DFT results

compound & space group & case & functional & result \\
\hline
Y$_{2}$ZnGa$_{3}$ intermetallic & P3m1, trigonal & - & r2SCAN+SOC & density of electronic states g(E) within roughly 0.2 eV on either side of the Fermi level 0.469 states/eV per atom \\
In$_{2}$Al$_{2}$N$_{3}$Sb & Pm, monoclinic & biaxially strained by -1.5% in the (100) plane & HSE06 hybrid DFT & density of electronic states g(E) within roughly 0.2 eV on either side of the Fermi level 0.086 states/eV per atom; mean in-plane stress σ$_{∥}$ (positive = tensile) -3.815 GPa \\